Relaxed structures from a DFT study of these cases:
- the reaction Ni(PMe3)* + PMe3(g) → Ni(PMe3)2* at a top Ni atom (originally bonded to 5 F) on NiF2(110)
- the reaction Ni(PMe3)2* + 2 F* → Ni vacancy + NiF2(PMe3)2(g) at a top Ni atom (originally bonded to 5 F) on NiF2(110)
- the reaction Ni* + 2 F* → Ni vacancy + NiF2(g) at a top Ni atom (originally bonded to 5 F) on NiF2(110)
- the reaction Ni* + 2 F* + 2 PMe3(g) → Ni vacancy + NiF2(PMe3)2(g) at a top Ni atom (originally bonded to 5 F) on NiF2(110)
- the vacancy left by removing a top Ni atom (originally bonded to 5 F) and 2 F on NiF2(110)
- the etch reaction NiF2(s) + 2 PMe3(g) → NiF2(PMe3)2(g) of bulk NiF2 (P42/mnm)
- a top Ni atom (originally bonded to 5 F) carrying 1 PMe3 on NiF2(110)
- a top Ni atom (originally bonded to 5 F) carrying 2 PMe3 on NiF2(110)

They can include metastable forms and reference structures, such as a clean host or a free molecule. Learned potentials proposed many of the starting structures, and made any amorphous part.

A slab (C6F72H18Ni36P2, net moment 2 μB), relaxed in r2SCAN+rVV10 with the first 30 atoms held:
134
Lattice="11.2599 0 0 -3.6543 10.6504 0 0 0 30" pbc="T T F"
F 0.008 0.012 6.001
F 8.783 1.787 6
F 6.296 3.562 6.001
F 3.811 5.337 6.001
F 1.325 7.111 6
F -1.161 8.887 6.001
F 2.423 0.765 7.205
Ni 10.013 0.883 7.187
F 6.344 1 7.158
F -0.063 2.54 7.206
Ni 7.528 2.658 7.186
F 3.859 2.776 7.16
F 8.711 4.315 7.204
Ni 5.042 4.434 7.188
F 1.372 4.551 7.16
F 6.225 6.09 7.204
Ni 2.556 6.208 7.188
F -1.113 6.326 7.159
F 3.739 7.865 7.205
Ni 0.071 7.983 7.187
F 7.661 8.101 7.16
F 1.253 9.64 7.204
Ni -2.415 9.759 7.188
F 5.175 9.876 7.16
Ni 4.384 0.884 7.308
Ni 1.899 2.659 7.31
Ni -0.588 4.435 7.309
Ni 8.187 6.209 7.308
Ni 5.702 7.985 7.309
Ni 3.214 9.76 7.309
F 8.752 1.746 8.566
F 6.266 3.524 8.56
F 3.794 5.308 8.558
F 1.306 7.086 8.561
F -1.182 8.861 8.556
F 7.588 10.62 8.557
F 4.395 0.923 9.244
F -0.564 4.468 9.227
F 5.734 8.009 9.245
F 3.237 9.793 9.243
F 1.903 2.702 9.253
F 8.228 6.226 9.251
Ni 0.003 0.013 10.532
Ni 5.634 0.013 10.515
F 2.005 0.183 10.517
Ni 3.129 1.802 10.523
F -0.485 1.944 10.506
Ni 6.298 3.558 10.537
F 8.283 3.723 10.508
Ni 3.807 5.338 10.532
F 5.809 5.506 10.518
Ni 1.322 7.107 10.542
Ni 6.976 7.094 10.522
F 3.324 7.288 10.511
Ni -1.158 8.884 10.526
Ni 4.469 8.884 10.515
F 0.843 9.06 10.509
F 6.776 1.609 10.584
Ni 8.785 1.792 10.558
F 4.292 3.39 10.58
Ni 0.624 3.588 10.57
F 1.821 5.176 10.576
Ni -1.78 5.303 10.57
F -0.667 6.952 10.576
F 8.103 8.711 10.578
F 5.608 10.483 10.581
F 4.37 0.87 11.793
F 1.884 2.669 11.82
F -0.585 4.437 11.806
F 8.2 6.193 11.815
F 5.689 7.964 11.79
F 3.202 9.743 11.812
F 0.031 0.056 12.526
F 6.321 3.601 12.534
F 3.809 5.384 12.539
F -1.106 8.907 12.528
F 8.8 1.812 12.56
F 1.376 7.178 12.56
Ni 4.404 0.936 13.707
Ni 1.853 2.733 13.737
Ni 8.267 6.17 13.732
Ni 5.74 8.016 13.704
F 7.713 8.127 13.714
Ni 3.244 9.802 13.734
F 6.362 1.044 13.844
F 3.873 2.834 13.752
Ni -2.395 9.787 13.828
F 5.206 9.907 13.832
F 2.451 0.782 13.871
Ni 10.047 0.932 13.907
Ni 7.565 2.719 13.913
Ni 5.066 4.469 13.853
F 6.238 6.126 13.876
Ni 2.572 6.242 13.893
Ni 0.102 8.009 13.878
F 3.768 7.9 13.951
F 1.274 9.681 13.951
F 0.025 2.433 14.141
F 8.621 4.35 14.101
F 1.317 4.647 14.053
F -0.999 6.314 14.051
F 8.718 1.705 15.141
F 6.22 3.539 15.124
F 3.816 5.34 15.112
F -1.176 8.882 15.095
F 7.589 10.529 15.108
F 1.312 7.105 15.161
Ni -0.164 5.028 15.318
H 8.426 7.368 15.616
H 2.081 2.015 15.651
H 7.556 5.751 15.821
H 2.957 3.618 15.866
C 2.264 2.888 16.291
C 8.204 6.516 16.264
H 0.014 1.363 16.633
P 0.685 3.653 16.755
P -1.509 5.769 16.836
H 9.881 2.362 16.916
H -0.73 7.997 16.974
H 7.671 6.922 17.128
C -0.341 2.222 17.208
H 2.714 2.469 17.194
H 8.376 3.966 17.595
C -0.724 7.17 17.688
H 0.308 6.961 17.955
C 9.041 4.666 18.105
H 2.018 5.166 18.052
H -0.258 2.014 18.277
C 1.243 4.441 18.31
H -1.3 7.442 18.576
H 9.771 4.103 18.676
H 8.45 5.281 18.786
H 0.453 4.951 18.854
H 1.676 3.673 18.953

A slab (C6F72H18Ni36P2, net moment 2 μB), relaxed in r2SCAN+rVV10 with the first 30 atoms held:
134
Lattice="11.2599 0 0 -3.6543 10.6504 0 0 0 30" pbc="T T F"
F 0.008 0.012 6.001
F 8.783 1.787 6
F 6.296 3.562 6.001
F 3.811 5.337 6.001
F 1.325 7.111 6
F -1.161 8.887 6.001
F 2.423 0.765 7.205
Ni 10.013 0.883 7.187
F 6.344 1 7.158
F -0.063 2.54 7.206
Ni 7.528 2.658 7.186
F 3.859 2.776 7.16
F 8.711 4.315 7.204
Ni 5.042 4.434 7.188
F 1.372 4.551 7.16
F 6.225 6.09 7.204
Ni 2.556 6.208 7.188
F -1.113 6.326 7.159
F 3.739 7.865 7.205
Ni 0.071 7.983 7.187
F 7.661 8.101 7.16
F 1.253 9.64 7.204
Ni -2.415 9.759 7.188
F 5.175 9.876 7.16
Ni 4.384 0.884 7.308
Ni 1.899 2.659 7.31
Ni -0.588 4.435 7.309
Ni 8.187 6.209 7.308
Ni 5.702 7.985 7.309
Ni 3.214 9.76 7.309
F 8.753 1.746 8.566
F 6.266 3.523 8.557
F 3.793 5.31 8.556
F 1.307 7.086 8.561
F -1.18 8.862 8.558
F 7.588 10.621 8.559
F 4.398 0.924 9.244
F -0.563 4.47 9.227
F 5.735 8.009 9.246
F 3.242 9.792 9.243
F 1.902 2.706 9.252
F 8.227 6.229 9.251
Ni 0.006 0.014 10.536
Ni 5.637 0.013 10.515
F 2.007 0.185 10.518
Ni 3.13 1.804 10.522
F -0.483 1.945 10.507
Ni 6.301 3.56 10.532
F 8.286 3.726 10.506
Ni 3.808 5.341 10.526
F 5.811 5.508 10.516
Ni 1.323 7.11 10.542
Ni 6.979 7.096 10.523
F 3.326 7.291 10.508
Ni -1.157 8.887 10.531
Ni 4.473 8.886 10.515
F 0.845 9.062 10.51
F 6.78 1.608 10.582
Ni 8.788 1.794 10.558
F 4.294 3.394 10.578
Ni 0.623 3.591 10.57
F 1.822 5.179 10.577
Ni -1.779 5.307 10.57
F -0.665 6.954 10.577
F 8.104 8.713 10.579
F 5.61 10.484 10.585
F 4.371 0.868 11.79
F 1.88 2.67 11.815
F -0.584 4.44 11.806
F 8.203 6.201 11.82
F 5.693 7.968 11.793
F 3.207 9.742 11.812
F 0.039 0.05 12.533
F 6.333 3.603 12.527
F 3.815 5.397 12.529
F -1.112 8.905 12.537
F 8.803 1.815 12.559
F 1.375 7.185 12.558
Ni 4.404 0.935 13.704
Ni 1.839 2.727 13.733
F 3.869 2.837 13.713
Ni 8.277 6.193 13.738
Ni 5.75 8.024 13.708
Ni 3.251 9.804 13.734
F 6.367 1.042 13.831
Ni 5.067 4.465 13.828
F 7.717 8.136 13.751
F 5.216 9.911 13.842
F 2.455 0.793 13.875
Ni 10.063 0.941 13.912
Ni 7.567 2.709 13.908
F 6.237 6.127 13.875
Ni 2.575 6.25 13.878
Ni 0.103 8.014 13.892
Ni -2.385 9.797 13.852
F 3.778 7.902 13.951
F 1.281 9.681 13.95
F 0.003 2.468 14.103
F 8.584 4.367 14.144
F 1.328 4.659 14.052
F -0.998 6.309 14.054
F 8.73 1.701 15.141
F 6.18 3.497 15.108
F 3.816 5.323 15.095
F -1.153 8.9 15.111
F 7.62 10.585 15.123
F 1.33 7.105 15.161
Ni -0.157 5.034 15.32
H 2.923 3.272 15.617
H 7.527 6.189 15.655
H 1.681 1.92 15.821
H -2.496 7.533 15.868
C 2.19 2.784 16.264
C 8.296 6.641 16.293
H 7.566 4.029 16.65
P 0.978 4 16.835
P -1.732 5.39 16.756
H 8.962 3.022 16.882
H 2.831 5.459 16.983
H 2.746 2.413 17.13
C 8.505 3.955 17.204
H 7.756 6.932 17.198
H -0.286 2.111 17.577
C 2.044 5.196 17.694
H 1.511 6.105 17.958
C 0.16 2.963 18.095
H -0.728 7.132 18.064
H 8.305 3.945 18.277
C -1.169 6.166 18.316
H 2.484 4.738 18.583
H -0.611 3.468 18.667
H 0.93 2.598 18.777
H -0.438 5.577 18.861
H -2.039 6.33 18.955

A slab (C6F72H18Ni36P2, net moment 2 μB), relaxed in r2SCAN+rVV10 with the first 30 atoms held:
134
Lattice="11.2599 0 0 -3.6543 10.6504 0 0 0 30" pbc="T T F"
F 0.008 0.012 6.001
F 8.783 1.787 6
F 6.296 3.562 6.001
F 3.811 5.337 6.001
F 1.325 7.111 6
F -1.161 8.887 6.001
F 2.423 0.765 7.205
Ni 10.013 0.883 7.187
F 6.344 1 7.158
F -0.063 2.54 7.206
Ni 7.528 2.658 7.186
F 3.859 2.776 7.16
F 8.711 4.315 7.204
Ni 5.042 4.434 7.188
F 1.372 4.551 7.16
F 6.225 6.09 7.204
Ni 2.556 6.208 7.188
F -1.113 6.326 7.159
F 3.739 7.865 7.205
Ni 0.071 7.983 7.187
F 7.661 8.101 7.16
F 1.253 9.64 7.204
Ni -2.415 9.759 7.188
F 5.175 9.876 7.16
Ni 4.384 0.884 7.308
Ni 1.899 2.659 7.31
Ni -0.588 4.435 7.309
Ni 8.187 6.209 7.308
Ni 5.702 7.985 7.309
Ni 3.214 9.76 7.309
F -1.174 8.869 8.546
F 7.592 10.629 8.55
F 8.76 1.754 8.564
F 6.272 3.531 8.563
F 3.798 5.316 8.558
F 1.312 7.093 8.561
F 4.374 0.898 9.245
F -0.581 4.45 9.23
F 5.718 7.983 9.249
F 3.227 9.759 9.244
F 1.887 2.687 9.255
F 8.214 6.209 9.254
Ni 5.627 0 10.51
F 1.99 0.184 10.53
F 6.767 1.595 10.549
Ni 3.121 1.797 10.526
F -0.491 1.932 10.542
Ni 6.293 3.545 10.547
F 8.276 3.717 10.545
Ni 3.806 5.32 10.529
F 5.802 5.492 10.545
Ni 1.315 7.09 10.539
Ni 6.968 7.081 10.529
F 3.322 7.269 10.55
F 8.091 8.7 10.532
Ni -1.171 8.88 10.505
Ni 4.469 8.865 10.521
F 0.836 9.046 10.541
F 5.594 10.468 10.547
Ni 7.593 10.648 10.519
Ni 8.773 1.782 10.553
F 4.289 3.378 10.55
Ni 0.615 3.582 10.575
F 1.821 5.165 10.551
Ni -1.791 5.303 10.587
F -0.673 6.948 10.553
F 4.381 0.883 11.791
F 1.921 2.723 11.831
F -0.567 4.458 11.805
F 8.182 6.212 11.835
F 5.701 7.964 11.815
F 3.207 9.74 11.806
F 8.728 1.749 12.546
F 3.814 5.317 12.545
F -1.17 8.898 12.49
F 7.57 10.608 12.505
F 6.271 3.542 12.551
F 1.361 7.093 12.566
Ni 4.373 0.885 13.705
Ni 5.735 7.947 13.739
Ni 3.236 9.771 13.724
F 2.416 0.735 13.758
Ni 1.81 2.659 13.754
Ni 8.269 6.121 13.765
Ni 0.027 7.981 13.795
Ni -2.44 9.76 13.817
Ni 10.009 0.891 13.858
F 6.327 0.991 13.875
F -0.053 2.421 13.922
Ni 7.529 2.678 13.933
F 3.827 2.779 13.878
Ni 5.055 4.412 13.91
F 6.233 6.065 13.934
Ni 2.613 6.188 13.857
F 3.736 7.858 13.917
F 7.689 8.083 13.895
F 1.264 9.612 13.907
F 5.196 9.841 13.879
F -1.102 6.426 14.008
F 8.562 4.306 14.152
F 1.444 4.573 14.33
F 8.702 1.633 15.125
F 3.827 5.364 15.14
F -1.134 8.966 15.056
F 7.605 10.604 15.1
F 6.174 3.436 15.158
F 1.221 6.985 15.15
H 1.188 1.646 15.601
H 2.643 2.764 15.848
Ni 0.561 5.306 15.862
H -2.301 7.294 15.873
C 1.76 2.283 16.284
H 8.568 5.579 16.285
H 9.971 2.301 16.447
C 8.927 6.541 16.664
H -0.009 8.596 16.671
P 0.674 3.535 17.013
H 2.117 1.62 17.077
P -0.64 6.357 17.294
C -0.831 2.618 17.392
H 8.269 6.889 17.462
C 0.02 8.019 17.592
H 9.694 3.219 17.923
H -0.582 1.732 17.982
H 1.046 7.932 17.951
H 2.609 4.155 18.261
H -0.596 8.512 18.348
C 1.612 3.82 18.554
C -0.93 5.834 19.025
H 1.701 2.873 19.091
H -1.195 4.786 19.133
H 1.173 4.56 19.211
H -1.758 6.441 19.395
H -0.056 6.052 19.636

A molecule (C6F2H18NiP2), relaxed in r2SCAN+rVV10:
29
C6F2H18NiP2
Ni -0.006 -0.002 -0.005
F 0.119 -1.529 0.936
F -0.134 1.524 -0.949
P -1.436 0.648 1.485
C -2.855 -0.478 1.632
C -0.741 0.652 3.165
C -2.155 2.297 1.263
H -2.464 -1.485 1.779
H -3.501 -0.203 2.468
H -3.432 -0.462 0.708
H 0.048 1.401 3.233
H -0.304 -0.33 3.343
H -1.506 0.862 3.916
H -2.853 2.547 2.064
H -1.349 3.029 1.228
H -2.666 2.33 0.301
P 1.432 -0.649 -1.489
C 0.754 -0.64 -3.175
C 2.144 -2.301 -1.267
C 2.858 0.472 -1.615
H -0.042 -1.381 -3.253
H 1.524 -0.856 -3.919
H 0.329 0.347 -3.354
H 1.335 -3.032 -1.252
H 2.855 -2.547 -2.057
H 2.636 -2.343 -0.296
H 2.473 1.481 -1.764
H 3.423 0.45 -0.684
H 3.514 0.197 -2.444

A molecule (C6F2H18NiP2), relaxed in r2SCAN+rVV10:
29
C6F2H18NiP2
Ni -0.702 1.058 0.47
F -2.323 1.228 1.269
F -0.379 2.843 0.537
P 1.194 1.156 -0.429
C 1.163 2.248 -1.881
C 2.399 1.924 0.691
C 2.121 -0.287 -1.056
H 2.175 2.425 -2.253
H 0.697 3.183 -1.579
H 0.566 1.792 -2.671
H 3.339 2.123 0.171
H 2.59 1.262 1.535
H 1.962 2.85 1.059
H 2.319 -0.996 -0.253
H 1.559 -0.795 -1.839
H 3.074 0.045 -1.471
P -1.333 -0.945 0.523
C -2.917 -1.145 -0.346
C -1.684 -1.465 2.228
C -0.366 -2.356 -0.116
H -3.598 -0.387 0.036
H -3.323 -2.145 -0.183
H -2.772 -0.987 -1.414
H -2.335 -0.715 2.673
H -2.162 -2.447 2.242
H -0.754 -1.511 2.796
H -0.173 -2.239 -1.181
H 0.587 -2.436 0.405
H -0.926 -3.281 0.037

A molecule (C6F2H18NiP2, net moment 2 μB), relaxed in r2SCAN+rVV10:
29
C6F2H18NiP2
Ni -0.876 1.157 -0.305
F -1.38 1.992 1.265
F -1.092 1.275 -2.139
P 1.269 1.268 0.289
C 1.618 0.405 1.852
C 1.665 2.999 0.679
C 2.616 0.748 -0.821
H 0.855 0.702 2.573
H 2.609 0.65 2.238
H 1.553 -0.674 1.701
H 0.919 3.352 1.392
H 2.668 3.1 1.097
H 1.587 3.601 -0.226
H 2.54 -0.322 -1.02
H 2.513 1.273 -1.771
H 3.597 0.962 -0.392
P -1.481 -0.988 -0.36
C -3.108 -1.098 -1.164
C -1.666 -1.996 1.146
C -0.418 -1.99 -1.443
H -3.855 -0.608 -0.539
H -3.404 -2.135 -1.338
H -3.042 -0.558 -2.109
H -2.057 -2.99 0.919
H -2.346 -1.487 1.83
H -0.702 -2.098 1.645
H 0.562 -2.121 -0.982
H -0.851 -2.973 -1.64
H -0.293 -1.445 -2.379
